Calculated properties

PET-OMat-S+D3(BJ) (machine-learned potential) predicts that Al4P3As (R3m) has a bulk modulus of 84 GPa.